| Compound | Theory | Remark | Result |
|---|---|---|---|
| a-As18Ge36Te46 | r²SCAN+rVV10 | a learned potential made the glass | harmonic heat capacity (100 K) 0.191 J/(g K); harmonic heat capacity (150 K) 0.220 J/(g K); harmonic heat capacity (200 K) 0.234 J/(g K); harmonic heat capacity (250 K) 0.240 J/(g K); harmonic heat capacity (300 K) 0.244 J/(g K); harmonic heat capacity (400 K) 0.248 J/(g K) |
| amorphous As33Si19Te48 | r²SCAN+D3 | a learned potential made the glass | formation energy 0.065 eV/atom |
| a-Al0.62Ba0.2Si0.18OxNy (N/(N+O) = 0.34) | r²SCAN+rVV10 | a learned potential made the glass; this method failed its lab check; its conductivities tend to be low | Allen-Feldman thermal conductivity (100 K) 0.368 W/(m K); Allen-Feldman thermal conductivity (150 K) 0.556 W/(m K); Allen-Feldman thermal conductivity (200 K) 0.694 W/(m K); Allen-Feldman thermal conductivity (250 K) 0.794 W/(m K); Allen-Feldman thermal conductivity (400 K) 0.963 W/(m K); Allen-Feldman thermal conductivity (500 K) 1.02 W/(m K) |
| a-Ga2O3-SnO2-ZnO (29 mol% Ga2O3 and 25.8 mol% ZnO, balance SnO2) | r²SCAN+rVV10 | a learned potential made the glass | electronic dielectric constant 4.08; static dielectric constant 14.1 |
| amorphous Fe59Co21Hf20 | r²SCAN | a learned potential made the glass | harmonic heat capacity (100 K) 0.184 J/(g K); harmonic heat capacity (150 K) 0.237 J/(g K); harmonic heat capacity (200 K) 0.263 J/(g K); harmonic heat capacity (250 K) 0.277 J/(g K); harmonic heat capacity (300 K) 0.286 J/(g K); harmonic heat capacity (400 K) 0.294 J/(g K) |
| a-ZrO2-TiO2-BaO (40 mol% TiO2 and 10 mol% BaO, balance ZrO2) | r²SCAN+rVV10 | a learned potential made the glass | density 4.85 g/cm³ |
| a-Zr0.6La0.4OxNy (N/(N+O) = 0.3) | r²SCAN+rVV10 | a learned potential made the glass | Cahill-Pohl minimum thermal conductivity at 300 K 0.85 W/(m K); Cahill-Pohl minimum thermal conductivity at high temperature 0.95 W/(m K); longitudinal speed of sound 5.16 km/s; transverse speed of sound 2.64 km/s |
| amorphous As11Sb10Se79 | r²SCAN+rVV10 | a learned potential made the glass; this method failed its lab check; its conductivities tend to be low | Allen-Feldman thermal conductivity (100 K) 0.125 W/(m K); Allen-Feldman thermal conductivity (150 K) 0.131 W/(m K); Allen-Feldman thermal conductivity (200 K) 0.134 W/(m K); Allen-Feldman thermal conductivity (250 K) 0.135 W/(m K); Allen-Feldman thermal conductivity (400 K) 0.136 W/(m K); Allen-Feldman thermal conductivity (500 K) 0.136 W/(m K) |